Calculated properties

Calculations on Y2GaN3 (space group P3m1) (at the lattice parameters of In2GaN3) with PBEsol yield an effective mass of electrons of 0.32 m_e.
Calculations on K3Ca2SbO6 (space group Fddd) (+2.25% shear strain between [001] and [010]) with PBEsol yield an effective mass of electrons of 0.44 m_e.
With TPSS, we obtain for AgAu3O2 (space group R-3m) (-0.75% biaxial strain in the (0001) plane) an effective mass of electrons of 0.81 m_e.
Calculations on Ca2SnPbO6 (space group Fm-3m) with r²SCAN+rVV10 yield an effective mass of electrons of 0.16 m_e.
Calculations on TiO2(B) (space group C2/m) (+1.2% biaxial strain in the (010) plane) with PBEsol (remark: doubtful) yield an effective mass of electrons of 1.94 m_e. Experiment gives unstrained TiO2 (anatase, I41/amd) an electron mass of 1 m_e (approximate).
Calculations on AlSc5GaN7 (space group Cm) with LDA yield an effective mass of electrons of 0.30 m_e.
With r2SCAN, we obtain for ordered Sb2Se0.5S2.5 (space group P21/m) an effective mass of electrons of 0.48 m_e.
With MS2, we obtain for Al3PAsSb (space group P3m1) an effective mass of electrons of 0.35 m_e.
Calculations on BaTeF6 (space group Fdd2) (uniaxial [010] strain of -1%) with PBEsol yield an effective mass of electrons of 3.32 m_e.
Calculations on KCuH2O2 (space group Pm) with PBEsol yield an effective mass of electrons of 0.62 m_e.
With PBEsol, we obtain for ordered Sc0.5In0.5N (space group R-3m) an effective mass of electrons of 0.69 m_e.
Calculations on ordered W0.25Mo0.75O3 (space group Pm) (uniaxial [100] strain of -0.75%) with rVV10 yield an effective mass of electrons of 0.87 m_e.
With LDA, we obtain for NaTaO3 (space group R-3) an effective mass of electrons of 1.88 m_e.
With PBE+D3(BJ), we obtain for alpha-CaAlF5 (space group C2/c) an effective mass of electrons of 0.57 m_e.
With PBE, we obtain for ordered In1.5Ga0.5O3 (space group R3) ([11-20], [0001] shear strain component = +4.5%) (remark: doubtful: the differences between the cells may be largely numerical noise or rounding) an effective mass of electrons of 0.15 m_e.
Calculations on ordered Ca0.5Sr0.5TiO3 (space group Pmm2) (-1.5% isotropic strain within the (001) plane) with PBE (remark: doubtful) yield an effective mass of electrons of 0.72 m_e.
Calculations on MgPb3O4 (space group I4mm) (+2.25% biaxial strain in the (001) plane, other dimensions held) with LDA yield an effective mass of electrons of 0.45 m_e.
With PBE, we obtain for ScSiGeNbO8 (space group I-4m2) an effective mass of electrons of 2.25 m_e.
With PBE, we obtain for KCuZrS3 (space group Cmcm) (+2% isotropic strain within the (100) plane) (remark: doubtful) an effective mass of electrons of 0.73 m_e.
With PBEsol, we obtain for InGa5N6 (space group P31m) (-2% isotropic strain within the (10-10) plane) an effective mass of electrons of 0.15 m_e.
With GLLB-SC, we obtain for BaTiTe2H2 (space group Pmm2) (remark: doubtful) an effective mass of electrons of 0.72 m_e.
Calculations on ordered Ge0.3Si0.7 (space group Cm) (+2% isotropic strain within the (100) plane) with LDA (remark: doubtful: the gap is so narrow that the bands may be inverted) yield an effective mass of electrons of 0.27 m_e.
With LDA, we obtain for ordered In0.5Al0.5ScO3 (space group R3) (+1.5% biaxial (0001) strain at constant perpendicular cell length) an effective mass of electrons of 0.47 m_e.
Calculations on YTaO4 (space group Cmmm) with WC (remark: doubtful) yield an effective mass of electrons of 0.87 m_e.
Calculations on RbPbI2Br (space group Pmmm) with SCAN yield an effective mass of electrons of 0.24 m_e.
With PBEsol, we obtain for ScGaAlN3 (space group I4mm) (-3% biaxial (001) strain at constant perpendicular cell length) (remark: doubtful) an effective mass of electrons of 0.18 m_e.
Calculations on MgTiO3 (space group I4/mcm) with PBE yield an effective mass of electrons of 0.81 m_e.
Calculations on TiSiO4 (space group P2) ([100], [001] shear strain component = +3%) with PBEsol (remark: doubtful) yield an effective mass of electrons of 4.92 m_e.
With GFN1-xTB (tight binding), we obtain for beta-Si3N4 (-3% axial strain along [1-100] at fixed cross-section) an effective mass of electrons of 1.41 m_e. As measured, Si3N4 (amorphous) has an electron mass of 0.5 m_e (film, approximate value).
With PBE, we obtain for ordered Hg0.5Zn0.5S (space group P3m1) (-1% isotropic strain within the (11-20) plane) an effective mass of electrons of 0.08 m_e.
Calculations on ordered Na0.75Li0.25NbO3 (space group C2) with r²SCAN+D3(BJ)-ATM yield an effective mass of electrons of 2.94 m_e.
With PBE, we obtain for ordered Hf0.5Zr0.5O2 (space group Pmmn) (+1.6% isotropic strain within the (001) plane) an effective mass of electrons of 0.92 m_e.